gas-phase reaction CH3CH(CH3)NC(CH3)NC(CH3)CH3 → CH3CHNC(CH3)NC(CH3)CH3 + CH3; a collision-limit estimate on ωB97M(2)//PBE0-D3(BJ) with Lindemann falloff (remark: not checked against measurements); log10 of the upper-bound first-order rate constant (s⁻¹) at 300 °C under 100 Pa of N2 -10.3
amorphous Al2O3 with 7.2×10¹⁴ OH/cm², reaction HexSH → C6H13S* + H* (by S-H scission; HexSH = hexanethiol), 1.11 nm² cell; ωB97M-V//r2SCAN+rVV10 (remark: r2SCAN+rVV10 missed its lab check on barriers; crowded by its periodic images; one patch of a glass that a learned potential made; the slab has a lower form); activation barrier relative to the adsorbed state 0.94 eV
P21/c ZrO2 with 6.25% of the cations replaced by La and 6.25% by Ta, clamped to the polar phase's (001) plane at 0% biaxial strain, in its own lowest orientation, one quasi-random Zr28La2Ta2O64 cell; DFT-LDA (remark: not checked against measurements); min(a_pc, b_pc, c_pc) 5.052 Å; intermediate pseudocubic lattice parameter 5.230 Å; maximum pseudocubic lattice parameter 5.247 Å
gas-phase dissociative ionization e⁻ + Ti(CH2SiMe3)Cl3 → Ti(CH2SiMe3)Cl2 + Cl⁺ + 2 e⁻; ωB97M-V//ωB97X-D3(BJ) (remark: not checked against measurements); reaction threshold energy from thermochemistry at 0 K 17.04 eV
splitting in aqueous solution, by the F⁻ anion with the NH4⁺ cation, of the Si–N bond in the Si(NH2)3-NHSiH3 cluster used to model silicon nitride, 3 further explicit waters, etchant at 1 mol/L, its parts already together, associative path; ωB97M-V/SMD//B3LYP-D4 (remark: this method missed its lab check; probably overstates the barrier, as another protonated group would leave first; ωB97M-V's Si-N barriers are far below those from measured etch rates); Δ‡G at 25 °C (greatest increase from the reactants or any preceding local minimum, counting those off the path) 61.3 kJ mol⁻¹; log10 of the pseudo-first-order Eyring rate constant per bond in s⁻¹ at 25 °C and 1 mol/L preassociated etchant 2.1
a-Si3N4 with 4.3 NH2/nm² and 4.3 NH/nm², reaction [C5H7O2]* + Ru(dmbd)(CO)3 → [C5H7O2]Ru(dmbd)(CO)2* + CO (Ru(dmbd)(CO)3 = tricarbonyl(2,3-dimethylbutadiene)ruthenium) at a full inhibitor layer of acetylacetone (enol) (bound by Hacac + NH2* → C5H7O2* + NH3; 3.4 per nm²), less one molecule per cell,, 1.16 nm² cell; ωB97M-V//r2SCAN+rVV10 (remark: not checked against measurements; an unconfirmed saddle; its edge-sharing tetrahedra may be unusually reactive; one patch of a glass that a learned potential made; the slab has a lower form); transition-state energy relative to the separated reactants 1.07 eV; activation barrier relative to the adsorbed state 1.93 eV
InGaZnO4 (amorphous, low density, 5.53 g/cm³), O atom (bonded to 3 In and 1 Ga at 1.84 to 2.61 Å), defect-free, quenched sample 5; r2SCAN meta-GGA (remark: such values missed their lab check; a learned potential made the glass); ¹⁷O C_Q 3.57 MHz; η (EFG) 0.26
Al(100) surface carrying 25.1 adsorbed fluorine atoms per nm², with no termination before adsorption, removal of one surface atom as AlF(g), 1.27 nm² cell; rev-vdW-DF2//r2SCAN+rVV10 (remark: not checked against measurements; a rebuilt layer, which a real surface needn't reach; an upper bound); lowest removal energy found among the sites, with any ligands supplied by the surface 3.82 eV
bare NiSi(010), in the setting Pnma, whose b is the shortest axis, N atom (bonded to 2 C, and to Si of the surface) of intact adsorbed pyridine, coverage 0.89 per nm²; PBEsol ΔSCF on r2SCAN+rVV10 geometries (remark: its lab check passed, but had no case like this; the thin slab distorts; the surface is metastable, as it has a lower form); N 1s binding energy (referenced to the Fermi level, calibrated to one measured line) 398.99 eV
4-atom Pt cluster on the Co(0001) surface, lowest flat-lying form; RPBE; shortest Pt-Pt bond length in the cluster 2.61 Å; closest contact with a surface Co atom 2.41 Å; Bader charge transfer from the cluster to the support (positive when the cluster loses electrons) -1.48 e; Hirshfeld-partitioned net spin moment on the supported cluster 1.9 Bohr magnetons; cluster–support adhesion energy, E_adh (gas-phase cluster fixed in the adsorbed geometry as reference, positive for binding) 10.39 eV
an O vacancy near the interface of amorphous SiO2 on amorphous InGaZnO4, 4.2 Å into the amorphous InGaZnO4 from interface 1, at a site bonded to 1 Ga + 2 In; r2SCAN meta-GGA (remark: one site in one model; one charge is only metastable; the glass itself may hold the carrier; a nearby site is lower; a lower state of another sort isn't counted; a lower structure may be missing; the same calculation in HSE06 missed its lab check); +2/+1 trap level above the valence band edge of amorphous InGaZnO4 1.87 eV
atomic I adsorbate/tetragonal WSi2(112) (Si-terminated); r2SCAN+rVV10//rev-vdW-DF2 (remark: the same calculation in rev-vdW-DF2 missed its lab check on binding energies); free energy of adsorption with harmonic vibrational contributions at 200 °C and 10 Pa -1.85 eV; free energy of adsorption with harmonic vibrational contributions at 300 °C and 10 Pa -1.65 eV; free energy of adsorption with harmonic vibrational contributions at 400 °C and 10 Pa -1.45 eV
CF3C(O)CC(O)O(ads) → CF3C(O)CCO(ads) + O(ads) on the Cu(111) surface; rev-vdW-DF2 (remark: not checked against measurements); reaction energy relative to isolated adsorbed species, without coadsorbate interactions 0.22 eV
free-standing (001) slab of polar orthorhombic (Pca21) HfO2 with 6 cation layers, polar axis c, with 2 HCl taken up on each face per 26 Å² cell, faces named by its polarization as cut; r2SCAN+rVV10 (remark: not checked against measurements; the film left that phase as it relaxed, and what it became depends on the search; rough, as the bare film leaves this phase); adsorption energy per HCl relative to the bare film (negative if favorable) -1.604 eV
RuI2 adsorbed on Al-terminated RuAl(100); RPBE//rev-vdW-DF2 (remark: the same calculation in rev-vdW-DF2 missed its lab check); formation energy E_f with respect to solid ruthenium and gaseous HI and H2 -2.18 eV
gaseous Ru(allyl)I(CO), name: (allyl)(carbonyl)iodoruthenium; ωB97M-V//ωB97X-D3(BJ); spin multiplicity of the ground state 1